Compound  Space group  System  Functional  Remark  Result
Ag2Al  P4/nmm  (001) surface, 12.0 Å film  r²SCAN  -  mean distance to the nearest neighbour 2.852 Å; distance between the film's outermost nuclei 10.37 Å; shortest distance between two atoms 2.849 Å
NbS2  P-6m2  As substituting for S (site 3 of 4), 1 in 24  optPBE-vdW  -  density of states within about 0.4 eV of the Fermi level 0.741 states/eV per atom
YbBO₃  R3̄c  aluminum at the boron position (AlB), 1 in 8  TPSS  doubtful: it includes the strain energy of another functional's geometry  substitution energy -0.08 eV
Pt₂Ir₄Mo₅W  Pmm2  neutral antisite platinum on the molybdenum sublattice (PtMo) (site 3 of 5), 48-atom cell, from the pure elements  MS-B86bl  doubtful: it includes the strain energy of another functional's geometry  formation energy 0.12 eV